Calculated properties

[rev-vdW-DF2] SiHCH3* on Co(0001): net adsorbate charge (Bader partitioning of the electron density) = 0.33 e, work function shift on adsorption at 1 adsorbate per 0.85 nm² = -0.71 eV, highest unscaled harmonic adsorbate frequency ω_max = 3035 cm-1
[rev-vdW-DF2] BNB* on Mo(110): net adsorbate charge (Bader partitioning of the electron density) = -1.20 e, work function shift on adsorption at 1 adsorbate per 1.12 nm² = 0.13 eV, highest unscaled harmonic adsorbate frequency ω_max = 1384 cm-1
[r2SCAN+rVV10] Co(CO)3(NO) adsorbed on bare TiN(100), coverage 0.86 per nm², intact (remark: partly dissociated, with a bond stretched by over 18%): Bader net charge on the adsorbed molecule or its fragments = -1.90 e, work function change upon adsorption = 1.74 eV
[r2SCAN+rVV10] atomic F on GaN(0001) with NH2 on 75% and NH3 on 25% of the top Ga atoms, surface concentration 0.95E14 cm-2 (remark: the slab has an unscreened polarization field; at best metastable, as a reacted form is lower in r2SCAN+rVV10): Bader net charge on the adsorbed molecule or its fragments = -0.80 e, vacuum level shift upon adsorption = 0.78 eV, absolute net spin population of the adsorbate from Hirshfeld analysis = 0.01 μB
[r2SCAN+rVV10] Si2Cl6 adsorbed on bare α-quartz SiO2(0001) with siloxane-bridge termination, molecular adsorbate, areal density 0.70 nm⁻²: Bader net charge on the adsorbed molecule or its fragments = 0.02 e, vacuum level shift upon adsorption = 0.03 eV
[rev-vdW-DF2] star-C4 adsorbed on Ni-terminated δ-Ni2Si(100) (axes b < a < c), star-C4: three bare carbon atoms around a fourth (remark: the surface itself rearranges): net adsorbate charge (Bader partitioning of the electron density) = -2.91 e, work function shift on adsorption at 1 adsorbate per 1.05 nm² = 0.26 eV, highest unscaled harmonic adsorbate frequency ω_max = 1196 cm-1
[rev-vdW-DF2] H/C54-TiSi2(111) (Si-terminated, 8.8 preadsorbed Si/nm²), supercell area of 1.36 nm²: net adsorbate charge (Bader partitioning of the electron density) = -0.59 e, adsorption-induced work function change = -0.10 eV, highest unscaled harmonic adsorbate frequency ω_max = 2063 cm-1
[r2SCAN+rVV10] adsorbed H2S on bare Cu(111), molecular adsorbate, areal density 1.14 nm⁻²: Bader net charge on the adsorbed molecule or its fragments = 0.10 e, work function change upon adsorption = -0.72 eV
[r2SCAN+rVV10] atomic H adsorbed on a free monolayer of WS2, coverage 0.72 per nm²: Bader net charge on the adsorbed molecule or its fragments = 0.02 e, vacuum level shift upon adsorption = -0.13 eV, absolute net spin population of the adsorbate from Hirshfeld analysis = 0.12 μB
[r2SCAN+rVV10] SiI4 adsorbed on bare anatase TiO2(101), coverage 0.86 per nm², intact (remark: at best metastable, as a reacted form is lower in r2SCAN+rVV10): Bader net charge on the adsorbed molecule or its fragments = 0.38 e, vacuum level shift upon adsorption = 0.52 eV
[r2SCAN+rVV10] adsorbed O2 on β-Ga2O3(010) after fluorination to 2.9 terminal plus 8.7 bridging F per nm², molecular adsorbate, areal density 0.73 nm⁻² (remark: the surface is metastable, as it has a lower form): Bader net charge on the adsorbed molecule or its fragments = 0.01 e, vacuum level shift upon adsorption = -0.19 eV, absolute net spin population of the adsorbate from Hirshfeld analysis = 1.95 μB
[rev-vdW-DF2] PF2* on Pt(111): net adsorbate charge (Bader partitioning of the electron density) = 0.34 e, work function shift on adsorption at 1 adsorbate per 1.29 nm² = -0.04 eV, highest unscaled harmonic adsorbate frequency ω_max = 827 cm-1
[rev-vdW-DF2] CH adsorbed on Al-terminated Al3Ti(110): net adsorbate charge (Bader partitioning of the electron density) = -1.93 e, work function shift on adsorption at 1 adsorbate per 1.4 nm² = -0.10 eV, highest unscaled harmonic adsorbate frequency ω_max = 2986 cm-1
[rev-vdW-DF2] CH3-precovered Rh(111) (3.0 CH3 per nm²) with adsorbed Al(CH3)3, supercell area of 1.01 nm² (remark: the search may have missed a lower arrangement of the layer): net adsorbate charge (Bader partitioning of the electron density) = 0.76 e, adsorption-induced work function change = 0.10 eV, highest unscaled harmonic adsorbate frequency ω_max = 3008 cm-1
[rev-vdW-DF2] H2 adsorbed on Ru(0001) precovered with 1.3 cymene per nm², 1.59 nm² cell, cymene: p-cymene (remark: an adsorbed state may be short-lived): net adsorbate charge (Bader partitioning of the electron density) = -0.11 e, adsorption-induced work function change = -0.06 eV, highest unscaled harmonic adsorbate frequency ω_max = 1961 cm-1
[r2SCAN+rVV10] WCl6 adsorbate on a fluorinated α-Al2O3(0001) slab, 15.3 bridging F atoms/nm², molecular adsorbate, areal density 0.73 nm⁻²: Bader net charge on the adsorbed molecule or its fragments = 0.02 e, vacuum level shift upon adsorption = 0.02 eV
[r2SCAN+rVV10] ZrCl4 adsorbed on hydroxylated monoclinic HfO2(-111), with 2.3 terminal OH and 2.3 bridging OH per nm², coverage 0.76 per nm², intact (remark: at best metastable, as a reacted form is lower in r2SCAN+rVV10; a bond of the surface opens): Bader net charge on the adsorbed molecule or its fragments = -0.18 e, vacuum level shift upon adsorption = 0.75 eV
[r2SCAN+rVV10] CH3F adsorbed on bare Ir(111), coverage 0.98 per nm², intact: Bader net charge on the adsorbed molecule or its fragments = -0.01 e, work function change upon adsorption = -0.60 eV
[r2SCAN+rVV10] HCl on clean Ta-terminated θ-TaN(0001), molecular adsorbate, areal density 1.12 nm⁻² (remark: the surface is metastable, as it has a lower form; at best metastable, as a reacted form is lower in r2SCAN+rVV10): Bader net charge on the adsorbed molecule or its fragments = -0.04 e, work function change upon adsorption = -0.71 eV
[r2SCAN+rVV10] CoCp2 adsorbed on hydroxylated wurtzite ZnO(10-10), with 3.0 terminal OH, 3.0 bridging OH and 3.0 H2O per nm², molecular adsorbate, areal density 0.75 nm⁻² (remark: the gap nearly closes, so it's sensitive to the cell and method): Bader net charge on the adsorbed molecule or its fragments = 0.34 e, vacuum level shift upon adsorption = -1.30 eV, absolute net spin population of the adsorbate from Hirshfeld analysis = 0.61 μB
[rev-vdW-DF2] carbon adatom on the (110) surface of tungsten: net adsorbate charge (Bader partitioning of the electron density) = -1.44 e, work function shift on adsorption at 1 adsorbate per 1.14 nm² = 0.02 eV, highest unscaled harmonic adsorbate frequency ω_max = 825 cm-1
[rev-vdW-DF2] phosphorus adatom on the aluminum-terminated Al3Ta(110) surface: net adsorbate charge (Bader partitioning of the electron density) = -1.62 e, work function shift on adsorption at 1 adsorbate per 1.4 nm² = 0.31 eV, highest unscaled harmonic adsorbate frequency ω_max = 327 cm-1
[rev-vdW-DF2] Mo(HN(CH3)2)(N(CH3)2)N adsorbed on Mo/N-terminated β-Mo2N(001): net adsorbate charge (Bader partitioning of the electron density) = -0.55 e, work function shift on adsorption at 1 adsorbate per 1.08 nm² = -1.38 eV, highest unscaled harmonic adsorbate frequency ω_max = 3325 cm-1
[rev-vdW-DF2] AlHI on the Al/Co-terminated (110) surface of CoAl (remark: some starts fell apart, so it may be short-lived): net adsorbate charge (Bader partitioning of the electron density) = 0.54 e, work function shift on adsorption at 1 adsorbate per 0.91 nm² = 0.16 eV, highest unscaled harmonic adsorbate frequency ω_max = 1763 cm-1